When RaMnO(BO<sub>3</sub>) in P-6 is calculated with r²SCAN+U+rVV10, the ρ is 6.27 g/cm^3 and the formation energy ΔE<sub>cp</sub> relative to the most competing phases is 64 meV per atom.